Simulation summary

RbHTe [P-3m1] | r2SCAN | magnetic moment per atom 0.00 μB per atom
monoclinic F2NbO [C2] | r2SCAN | magnetic moment per atom 0.00 μB per atom
orthorhombic lead hafnate [Amm2] | LDA | magnetic moment per atom 0.00 μB per atom
CaIn2SnO6 [R3] | HSE06 | magnetic moment per atom 0.00 μB per atom
rhombohedral Pd2CuH3 (palladium copper hydride) [R3m] | r2SCAN | magnetic moment per atom 0.00 μB per atom
rhombohedral intermetallic Th3Pd4 [R-3] | r2SCAN+rVV10 | magnetic moment per atom 0.00 μB per atom
orthorhombic Cs2LiVO4 (cesium lithium vanadium oxide) [Pmn21] | r2SCAN | magnetic moment per atom 0.00 μB per atom
hexagonal WRu2B5 (tungsten ruthenium boride) [P-6m2] | r2SCAN | magnetic moment per atom 0.00 μB per atom
cubic intermetallic PtCuBe2 [Fm-3m] | PBEsol | magnetic moment per atom 0.00 μB per atom
ZnBe2S3 [Pmn21] | r2SCAN | magnetic moment per atom 0.00 μB per atom
Y2Mo3Sn4 [Immm] | PBEsol | magnetic moment per atom 0.00 μB per atom
hexagonal Ba2Ge5O18Si3 [P-6] | r2SCAN+rVV10 | magnetic moment per atom 0.00 μB per atom